First-principles data

At the DFT (r2SCAN) level, Si substituting for Al (next to 7 Ag and 5 Al) in Ag5Al7 [P2/m] (1 in 14) shows a substitution energy of 0.8 eV.
At the DFT (r2SCAN) level, lead on the tin site in tetragonal Ag2MnSnS4 [I-42m] (1 of 4 replaced) shows a substitution energy of 1.0 eV.
At the PET-OMat-S (machine-learned potential) level, phosphorus on the germanium site in orthorhombic Si4C3Ge [Amm2] (1 of 4 replaced) shows a substitution energy of -1.5 eV.
According to r2SCAN+rVV10, indium on the germanium site in rhombohedral CaB2GeO6 [R-3] (1 of 4 replaced) has a substitution energy of 2.6 eV.
At the r2SCAN+D3(BJ)-ATM level, nitrogen on the sulfur site (site 2 of 3) in trigonal TaSnS3Se [P3m1] (1 of 12 replaced) (remark: doubtful) shows a substitution energy of 2.4 eV.
At the hybrid DFT (HSE06) level, palladium on the gold site in monoclinic Mg2Y3Au2AgIn [Cm] (1 of 6 replaced) shows a substitution energy of -0.2 eV.
At the OFR2 level, Al substituting for Si in Hf3Si2 [P4/mbm] (1 in 12) (remark: doubtful: it includes the strain energy of another functional's geometry) shows a substitution energy of 1.2 eV.
According to PET-OMat-S (machine-learned potential), C substituting for N (next to 4 Hf, 1 Nb and 1 W) in HfNb2WN2 [P4mm] (1 in 8) has a substitution energy of 1.4 eV.
According to TM, nickel on the platinum site (site 1 of 4) in tetragonal Mg2ZrPt9 [P4/mmm] (1 of 18 replaced) (remark: doubtful: it includes the strain energy of another functional's geometry) has a substitution energy of 0.6 eV.
At the SCAN+rVV10 level, titanium on the yttrium site in orthorhombic YFeAl4 [Pmma] (1 of 4 replaced) shows a substitution energy of 1.4 eV.
According to DFT (PBEsol), manganese on the cobalt site in tetragonal Fe4CoAl5 [P4/mmm] (1 of 4 replaced) has a substitution energy of 0.9 eV.
At the hybrid DFT (HSE06) level, Na substituting for Zn in kesterite Cu2ZnGeS4 [I-4] (1 in 4) (remark: doubtful: it includes the strain energy of another functional's geometry) shows a substitution energy of 1.1 eV.
According to DFT (PBEsol), Br substituting for Se (3-fold site) in AgSe3I [Pmna] (1 in 24) (remark: doubtful) has a substitution energy of 0.7 eV.
At the DFT (PBEsol) level, iron on the niobium site in a sheet of NbTe2 (1 of 12 replaced) shows a substitution energy of 0.7 eV.
At the BEEF-vdW level, cadmium on the magnesium site in tetragonal Ca4MgAg5 [P4/mmm] (1 of 4 replaced) (remark: doubtful: it includes the strain energy of another functional's geometry) shows a substitution energy of 0.2 eV.
According to PET-OMat-S (machine-learned potential), indium on the germanium site (9-fold site) in hexagonal LaNi6Ge4 [P-6m2] (1 of 12 replaced) has a substitution energy of 1.1 eV.
According to DFT (PBEsol), Ge substituting for Ga (next to 2 As and 2 P) in Ga3Al4PAs6 [Cm] (1 in 6) has a substitution energy of 1.3 eV.
At the DFT (PBEsol) level, gold on the platinum site (12-fold site) in tetragonal Ti5Pt3 [P-4m2] (1 of 12 replaced) shows a substitution energy of 1.1 eV.
At the DFT (PBEsol) level, mercury on the sodium site (site 2 of 2) in rhombohedral Na2TaBiO6 [R3] (1 of 8 replaced) shows a substitution energy of 2.9 eV.
At the r2SCAN+SOC level, arsenic on the silicon site in rhombohedral YSiO [R-3m] (1 of 14 replaced) (remark: doubtful: it includes the strain energy of another functional's geometry) shows a substitution energy of 0.4 eV.
At the r2SCAN-L level, titanium on the zirconium site in hexagonal Hf3Zr3In [P6_3/m] (1 of 12 replaced) (remark: doubtful: it includes the strain energy of another functional's geometry) shows a substitution energy of 0.3 eV.
According to DFT (PBEsol), mercury on the silver site (site 2 of 2) in triclinic BaAg2SnS3Se [P1] (1 of 8 replaced) has a substitution energy of 0.7 eV.
According to vdW-DF3-opt1, sulfur on the tellurium site (next to 3 As) in trigonal Sn2As2Te5 [P-3m1] (1 of 20 replaced) (remark: doubtful: it includes the strain energy of another functional's geometry) has a substitution energy of 0.0 eV.
At the r2SCAN+rVV10 level, Pd substituting for Mn in AlB2-type MnB2 [P6/mmm] (1 in 8) (remark: not the ground state) shows a substitution energy of 2.4 eV.